{"formula": "bare Ge(100), with buckled dimers (p(2×2))", "case": "surface Ge atom (bonded to H and 3 Ge; 0.7 Å below the adsorbate-free surface's top heavy atom) beside reacted B2H6 (rearranged), coverage 0.78 per nm²", "xc": "r2SCAN+rVV10", "remark": "other products may be lower", "Ge–H bond length [Å]": 1.75, "minimum bond distance r_min(Ge–Ge) [Å]": 2.45, "maximum Ge–Ge bond length [Å]": 2.48}